Computed values

Formula & Symmetry & Theory & Result \\
\hline
ZrZn5 & P6/mmm & DFT (r2SCAN) & volume 15 Å³ per atom \\
orthorhombic Ni$_{4}$RhTaO$_{8}$ & Immm & r2SCAN+U & enthalpy of formation -1.6 eV per atom \\